Computed values

GaInS₂ [I4/mcm, no. 140] by PET-OMAD-S (machine-learned potential) (remark: without LO-TO splitting) -> maximum zone-center phonon frequency (no LO-TO splitting) 370 cm-1